Sr3(BH4)3(BO3) [Cmc21, no. 36] | DFT-r2SCAN | average Bader charge of Sr 1.65 e | average Bader charge of H -0.66 e | average Bader charge of B 1.94 e | average Bader charge of O -1.61 e
Na2LiCuO2 [P42/mnm] | DFT-r2SCAN | average Bader charge of Na 0.84 e | average Bader charge of Li 0.88 e | average Bader charge of Cu 0.33 e | average Bader charge of O -1.45 e
Pd8Zn2Se [Immm] | DFT-r2SCAN | average Bader charge of Pd -0.13 e | average Bader charge of Zn 0.54 e | average Bader charge of Se -0.07 e
EuAgSeF [P4/nmm, no. 129] | DFT-r2SCAN | average Bader charge of Ag 0.22 e | average Bader charge of Eu 1.62 e | average Bader charge of Se -0.99 e | average Bader charge of F -0.85 e
CsPuH2Br8 [P-1, no. 2] | r²SCAN+rVV10 | average Bader charge of Cs 0.87 e | average Bader charge of Pu 2.04 e | average Bader charge of H 0.19 e | average Bader charge of Br -0.41 e
Ti5Sn [P-62m, no. 189] | DFT-r2SCAN | average Bader charge of Ti 0.34 e | average Bader charge of Sn -1.69 e
C12H10CuN6O3 [P-1, no. 2] | r²SCAN+rVV10 | average Bader charge of Cu 1.12 e | average Bader charge of C 0.43 e | average Bader charge of O -1.22 e | average Bader charge of N -0.78 e | average Bader charge of H 0.21 e
Ti6CoBi2 [P-62m, no. 189] | DFT-r2SCAN | average Bader charge of Ti 0.97 e | average Bader charge of Co -2.48 e | average Bader charge of Bi -1.66 e
BaLaRu2Ge2 [P4mm, no. 99] | DFT-r2SCAN | average Bader charge of Ba 1.11 e | average Bader charge of La 1.25 e | average Bader charge of Ru -0.61 e | average Bader charge of Ge -0.57 e
Ba4TiN4 [P-1] | DFT-r2SCAN | average Bader charge of Ba 1.30 e | average Bader charge of Ti 1.91 e | average Bader charge of N -1.78 e
PbBOF3 [P21/c, no. 14] | r²SCAN+rVV10 | average Bader charge of Pb 1.63 e | average Bader charge of B 2.48 e | average Bader charge of O -1.61 e | average Bader charge of F -0.83 e
YScH2Br4 [P-6m2] | r²SCAN+rVV10 | average Bader charge of Y 1.98 e | average Bader charge of Sc 1.86 e | average Bader charge of H -0.61 e | average Bader charge of Br -0.65 e
Y3GeO5(OH)3 [P21/m] | DFT-r2SCAN | average Bader charge of Y 2.28 e | average Bader charge of Ge 2.47 e | average Bader charge of O -1.38 e | average Bader charge of H 0.59 e
C5H5AuClOP [Fdd2, no. 43] | r²SCAN+rVV10 | average Bader charge of Au 0.13 e | average Bader charge of H 0.19 e | average Bader charge of C -0.20 e | average Bader charge of P 1.63 e | average Bader charge of O -1.19 e | average Bader charge of Cl -0.55 e
Mg4Pd2In3 [C2/m] | DFT-r2SCAN | average Bader charge of Mg 1.51 e | average Bader charge of Pd -1.88 e | average Bader charge of In -0.76 e
LiGeS2 [P-1] | DFT-r2SCAN | average Bader charge of Li 0.91 e | average Bader charge of Ge 1.05 e | average Bader charge of S -0.98 e
Y3AuO6 [P-1, no. 2] | DFT-r2SCAN | average Bader charge of Y 2.24 e | average Bader charge of Au 1.12 e | average Bader charge of O -1.30 e
Au2InGaSe4 [I-4] | r²SCAN+rVV10 | average Bader charge of Au 0.04 e | average Bader charge of In 1.12 e | average Bader charge of Ga 1.05 e | average Bader charge of Se -0.56 e
Co6Ni8Pt [R-3, no. 148] | DFT-r2SCAN | average Bader charge of Co 0.17 e | average Bader charge of Ni -0.03 e | average Bader charge of Pt -0.80 e
Ba2Pd4Sn3Sb [P-4m2, no. 115] | DFT-r2SCAN | average Bader charge of Ba 1.29 e | average Bader charge of Pd -0.76 e | average Bader charge of Sn 0.20 e | average Bader charge of Sb -0.15 e
KCeF4 [Pnma, no. 62] | r²SCAN+U | average Bader charge of K 0.89 e | average Bader charge of Ce 2.36 e | average Bader charge of F -0.81 e
Gd2(CO3)3 [I213, no. 199] | DFT-r2SCAN | average Bader charge of Gd 2.29 e | average Bader charge of C 2.38 e | average Bader charge of O -1.30 e
CoTe2 [P63mc, no. 186] | r²SCAN+rVV10 | average Bader charge of Co 0.09 e | average Bader charge of Te -0.04 e
LaSc(BO3)2 [R-3, no. 148] | DFT-r2SCAN | average Bader charge of La 2.29 e | average Bader charge of Sc 2.18 e | average Bader charge of B 2.41 e | average Bader charge of O -1.55 e